Task: estimate the derived from diffusion Monte Carlo on cohesion (with LDA's fixed nodes) and from the RPA on formation and cohesion (on r²SCAN's orbitals) result for alpha-alumina.
Answer: cohesive energy missed by the RPA 0.27 eV/atom

Task: estimate the derived from diffusion Monte Carlo on cohesion (with LDA's fixed nodes) and from the RPA on formation and cohesion (on r²SCAN's orbitals) result for barium arsenate (Ba3(AsO4)2) [No. 166].
Answer: cohesive energy missed by the RPA 0.21 eV/atom

Q: What does derived from diffusion Monte Carlo on cohesion (with LDA's fixed nodes) and from the RPA on formation and cohesion (on r²SCAN's orbitals) give for Sr5Si2N6 [C2/c]?
A: The cohesive energy missed by the RPA is 0.17 eV/atom.

Task: estimate the derived from diffusion Monte Carlo on cohesion (with LDA's fixed nodes) and from the RPA on formation and cohesion (on r²SCAN's orbitals) result for akimotoite (MgSiO3) [R-3].
Answer: cohesive energy missed by the RPA 0.26 eV/atom

Q: What does derived from diffusion Monte Carlo on cohesion (with LDA's fixed nodes) and from the RPA on formation and cohesion (on r²SCAN's orbitals) give for MgAl2SiN4 [No. 121]?
A: The cohesive energy missed by the RPA is 0.23 eV/atom.

Task: estimate the derived from diffusion Monte Carlo on cohesion (with LDA's fixed nodes) and from the RPA on formation and cohesion (on r²SCAN's orbitals) result for Sr2Si5N8 [No. 31].
Answer: cohesive energy missed by the RPA 0.16 eV/atom

Q: What does derived from diffusion Monte Carlo on cohesion (with LDA's fixed nodes) and from the RPA on formation and cohesion (on r²SCAN's orbitals) give for SbB3O6 [No. 5]?
A: The cohesive energy missed by the RPA is 0.34 eV/atom.

Task: estimate the derived from diffusion Monte Carlo on cohesion (with LDA's fixed nodes) and from the RPA on formation and cohesion (on r²SCAN's orbitals) result for BABF (BaAl(BO3)F2) [No. 176].
Answer: cohesive energy missed by the RPA 0.35 eV/atom